free-standing (001) slab of monoclinic (P21/c) Hf$_{0.5}$Zr$_{0.5}$O$_{2}$ with 6 cation layers, Hf and Zr in alternate planes, 2×1 cell, bare, doped with 1 Y for Hf and 1 interstitial H per 53 Å² cell, dopants in the middle layers
functional: LDA on r2SCAN+rVV10 geometries
remark: not checked against measurements
solution energy, taking up bixbyite Y$_{2}$O$_{3}$ and H$_{2}$O and giving off monoclinic HfO$_{2}$: -0.288 eV per Y

free-standing (-111) slab of monoclinic (P21/c) ZrO$_{2}$ with 6 cation layers, clean film with 2 Y on the Zr sublattice and 1 O vacancy per cell (A = 44 Å²), Y in the second-outermost cation layer
functional: r2SCAN+rVV10
remark: not checked against measurements; includes a move of the O vacancy to the surface
dopant formation energy with bixbyite Y$_{2}$O$_{3}$ as source and monoclinic ZrO$_{2}$ as sink: 0.151 eV per Y
change in E$_{vac}$(dopant side) − E$_{vac}$(far side) due to doping: -0.39 eV

a free-standing (111) film of 6 cation layers cut from cubic (fluorite, Fm-3m) CeO2, 1×2 cell, bare, doped with 2 Y for Ce and 1 O vacancy per 102 Å² cell, dopants in the second cation layer
functional: r2SCAN on r2SCAN+rVV10 geometries
remark: not checked against measurements
solution energy (taking up bixbyite Y2O3 and giving off fluorite CeO2): 0.228 eV per Y
change in E$_{vac}$(dopant side) − E$_{vac}$(far side) due to doping: -0.42 eV